DFT results

compound; space group; case; theory; remark; result
Ag2CdSiSe4; #121; vacant Si site; HSE06; -; "E(2+/+) - E_VBM 0.51 eV; E_CBM - E(2+/+) 0.89 eV; E(+/0) - E_VBM 0.79 eV; donor ionization energy (+/0) 0.61 eV; E(0/2-) - E_VBM 1.10 eV; E_CBM - E(0/2-) 0.30 eV"
BaCuSF; P4/nmm; F vacancy; DD-RSH-CAM; -; "E(+/0) - E_VBM 2.60 eV; donor ionization energy (+/0) 1.15 eV"
BaAu2O4; I41/a; F on O's site; r2SCAN with HSE06 band edges; further charges may be stable; "E(+/0) - E_VBM 1.76 eV; donor ionization energy (+/0) 1.34 eV; acceptor ionization energy (0/-) 2.51 eV; E_CBM - E(0/-) 0.59 eV"
CaCuN; #131; substitutional Si on the N site; r2SCAN with HSE06 band edges; further charges may be stable; "acceptor ionization energy (0/-) 1.09 eV; E_CBM - E(0/-) 0.30 eV"
LaBiCu2O2Se2; #99; vacant Se site, 1a position with (x, y, z) = (0, 0, 0.48); r2SCAN with HSE06 band edges; further charges may be stable; "E(2+/0) - E_VBM 0.67 eV; E_CBM - E(2+/0) 0.34 eV"
CuGeAsS; #160; Ge-on-Cu antisite defect; r2SCAN with HSE06 band edges; further charges may be stable; "E(+/0) - E_VBM 0.37 eV; donor ionization energy (+/0) 0.02 eV"
Ca3Ge2As4; P21/c; Ge vacancy, site 4e at 0.21 0.63 0.03; r2SCAN with HSE06 band edges; further charges may be stable; "E(2+/0) - E_VBM 0.38 eV; E_CBM - E(2+/0) 0.84 eV; E(0/3-) - E_VBM 0.88 eV; E_CBM - E(0/3-) 0.34 eV; E(3-/4-) - E_VBM 1.08 eV; E_CBM - E(3-/4-) 0.14 eV"
Dy2O3 (dysprosium oxide); #206; Zn interstitial; DD-RSH-CAM; 4f levels left out; "E(2+/0) - E_VBM 5.53 eV; E_CBM - E(2+/0) 1.38 eV; acceptor ionization energy (0/-) 5.85 eV; E_CBM - E(0/-) 1.06 eV; E(-/2-) - E_VBM 6.22 eV; E_CBM - E(-/2-) 0.69 eV"
RbBiCr4O14; #14; Bi-on-Rb antisite defect; HSE06; -; "E(2+/+) - E_VBM 2.12 eV; E_CBM - E(2+/+) 1.31 eV"
wurtzite aluminum nitride; #186; substitutional Hf on the Al site; PBE0; -; "E(+/0) - E_VBM 5.32 eV; acceptor ionization energy (0/-) 5.83 eV"
CuAlCl4 (cuprous aluminum tetrachloride); #112; Cu self-interstitial; HSE06; -; "E(+/-) - E_VBM 2.94 eV; E_CBM - E(+/-) 1.55 eV"
Rb2TbYO4; #164; vacant Y site; r2SCAN with HSE06 band edges; 4f levels left out; "E(2-/3-) - E_VBM 2.46 eV; E_CBM - E(2-/3-) 2.85 eV"
anti-Ruddlesden-Popper Ca4Sb2O; -; vacant Sb site; r2SCAN+rVV10 with HSE06 band edges; further charges may be stable; "E(2+/+) - E_VBM 0.59 eV; E_CBM - E(2+/+) 0.95 eV; E(+/0) - E_VBM 1.53 eV; donor ionization energy (+/0) 0.01 eV"
Ag2BeSiS4; #82; substitutional P on the Si site; r2SCAN with HSE06 band edges; further charges may be stable; "E(+/-) - E_VBM 2.16 eV; E_CBM - E(+/-) 1.22 eV; E(-/2-) - E_VBM 3.15 eV; E_CBM - E(-/2-) 0.23 eV; E(2-/3-) - E_VBM 3.26 eV; E_CBM - E(2-/3-) 0.12 eV"
IrP2 (iridium diphosphide); #14; H interstitial; r2SCAN with HSE06 band edges; further charges may be stable; "E(+/-) - E_VBM 1.06 eV; E_CBM - E(+/-) 0.10 eV"
Te4O9; #148; substitutional F on the O site, site (0.02, 0.17, 0.26), multiplicity 18, Wyckoff letter f; r2SCAN+rVV10 with HSE06 band edges; further charges may be stable; "E(+/-) - E_VBM 2.58 eV; E_CBM - E(+/-) 1.00 eV"